| formula | symmetry | method | remark | average altermagnetic spin splitting (HSE06) [eV] |
|---|---|---|---|---|
| MnVO3F | Cc, No. 9 | a test of r2SCAN+U's magnetic order (no splitting calculated) | - | 0.000 |
| ferric vanadate | C2221, No. 20 | a test of r2SCAN+U's magnetic order (no splitting calculated) | - | 0.000 |
| Co2FeSb3O12 | P21/c | a test of r2SCAN+U's magnetic order (no splitting calculated) | - | 0.000 |
| SrReO3 | Imma, No. 74 | hybrid DFT (HSE06) | - | 0.020 |
| RbFe2S3 | Cmcm, No. 63 | a test of r2SCAN's magnetic order (no splitting calculated) | - | 0.000 |
| sodium ferrite | P41212, No. 92 | a study of an altermagnet's splitting in HSE06 (with r2SCAN+U's k-mesh correction) | - | 0.029 |
| CuNiF4 | P21/c, No. 14 | a study of an altermagnet's splitting in HSE06 (with r2SCAN's k-mesh correction) | - | 0.027 |
| KMnF4 | C2/c | a test of r2SCAN's magnetic order (no splitting calculated) | - | 0.000 |
| Mn2CrCl6 | C2/m | a test of r2SCAN+U's magnetic order (no splitting calculated) | - | 0.000 |
| Mn2NbO3F3 | P21, No. 4 | a study of an altermagnet's splitting in HSE06 (with r2SCAN+U's k-mesh correction) | from a coarse k-mesh | 0.063 |
| GdCrTeO6 | P-31c | a test of r2SCAN+U's magnetic order (no splitting calculated) | - | 0.000 |
| layered double perovskite Cs4MnSb2Cl12 | - | a test of r2SCAN+U+rVV10's magnetic order (no splitting calculated) | - | 0.000 |
| MnSiP2 | I-42d | a study of an altermagnet's splitting in HSE06 (with r2SCAN's k-mesh correction) | - | 0.048 |
| NaFeCl4 | P212121 | a study of an altermagnet's splitting in HSE06 (with r2SCAN+U+rVV10's k-mesh correction) | from a coarse k-mesh | 0.009 |
| LiSr2CoN2 | P42/mnm, No. 136 | a test of r2SCAN's magnetic order (no splitting calculated) | - | 0.000 |
| ZnNiMnF6 | P42nm, No. 102 | a test of r2SCAN+U's magnetic order (no splitting calculated) | - | 0.000 |
| lithium iron(III) oxide | P43212, No. 96 | a study of an altermagnet's splitting in HSE06 (with r2SCAN+U's k-mesh correction) | from a coarse k-mesh | 0.030 |
| KOs2O5F | I41md | a study of an altermagnet's splitting in HSE06 (with r2SCAN+rVV10's k-mesh correction) | - | 0.082 |
| Ca2FeAlO5 | Ima2 | a study of an altermagnet's splitting in HSE06 (with r2SCAN's k-mesh correction) | - | 0.010 |
| Rb2VBr4F2 | I4/mmm, No. 139 | a test of r2SCAN+U+rVV10's magnetic order (no splitting calculated) | - | 0.000 |
| CsCuVF6 | C2/c | a study of an altermagnet's splitting in HSE06 (with r2SCAN+U's k-mesh correction) | - | 0.010 |
| FeRuO4 | I41md, No. 109 | a study of an altermagnet's splitting in HSE06 (with r2SCAN+U's k-mesh correction) | from a coarse k-mesh | 0.119 |
| manganese tetrafluoride | Cmce, No. 64 | a study of an altermagnet's splitting in HSE06 (with r2SCAN+rVV10's k-mesh correction) | from a coarse k-mesh | 0.025 |
| FeICl | I212121, No. 24 | a study of an altermagnet's splitting in HSE06 (with r2SCAN+U's k-mesh correction) | from a coarse k-mesh | 0.053 |